Calculated properties

[r²SCAN+rVV10] hydroxylated (-111) surface of monoclinic HfO2, bearing 2.3 terminal and 2.3 bridging OH groups per square nanometre, reaction O-H* + Zr(NMe2)4 → O-Zr(NMe2)3* + HNMe2 (first ligand exchange), 1.31 nm² cell: transition-state interatomic distance of the H–N bond made in the reaction = 1.41 Å, transition-state interatomic distance of the Zr–O bond made in the reaction = 2.15 Å, TS bond length of the O–H bond that is cleaved = 1.14 Å, TS bond length of the Zr–N bond that is cleaved = 2.32 Å, lower bound on the size of the imaginary frequency along the reaction coordinate at the TS = 467 cm⁻¹
[r²SCAN+rVV10] beta-Si3N4 (0001) surface, 6.0 NH2/nm² + 6.0 NH/nm², reaction N-H* + Hf(NMe2)4 → N-Hf(NMe2)3* + HNMe2 (first ligand exchange), 1.50 nm² cell: transition-state interatomic distance of the H–N bond made in the reaction = 1.28 Å, transition-state interatomic distance of the Hf–N bond made in the reaction = 2.43 Å, TS bond length of the N–H bond that is cleaved = 1.33 Å, TS bond length of the Hf–N bond that is cleaved = 2.23 Å, lower bound on the size of the imaginary frequency along the reaction coordinate at the TS = 1218 cm⁻¹
[r²SCAN+rVV10] methyl-terminated amorphous SiO2 with residual OH (2.8 Si-CH3 and 1.4 OH per nm²), a model of SiOCH, reaction O-H* + SiMe2(nOct)(NMe2) → O-SiMe2(nOct)* + HNMe2 (SiMe2(nOct)(NMe2) = (dimethylamino)dimethyl(octyl)silane), 2.90 nm² cell (remark: one patch of a glass that a learned potential made; the slab may have a lower form): d_TS(H–N) of the bond formed in the reaction = 1.03 Å, d_TS(Si–O) of the bond formed in the reaction = 2.31 Å, d_TS(O–H) of the bond cleaved in the reaction = 1.84 Å, d_TS(Si–N) of the bond cleaved in the reaction = 1.91 Å, lower bound for the imaginary normal-mode frequency of the first-order saddle point = 65 cm⁻¹, zero-point correction to the activation energy measured from the separated reactants = 0.17 eV
[r²SCAN+rVV10] pristine TiN(100), reaction Mo(C6H6)2 → C12H11Mo* + H* (by C-H scission, with the H going to the surface's N), 1.16 nm² cell: d_TS(H–N) of the bond formed in the reaction = 1.27 Å, d_TS(C–H) of the bond cleaved in the reaction = 1.50 Å, lower bound for the imaginary normal-mode frequency of the first-order saddle point = 1244 cm⁻¹